First-principles data

| compound | space group | functional | result |
|---|---|---|---|
| NiPdF$_6$ | R-3 | r²SCAN+U | mass density 4.94 g/cc; formation energy ΔE$_{cp}$ relative to the most competing phases -74 meV atom⁻¹ |
| Nd$_2$CoCrO$_6$ | P2$_1$/c | r2SCAN | volume per atom 11 Å³ per atom |
| SnBi$_2$ | R-3m | r2SCAN | heat of formation 0.0 eV atom⁻¹ |
| NiCl$_3$ | R-3c | PBE | heat of formation -0.4 eV atom⁻¹ |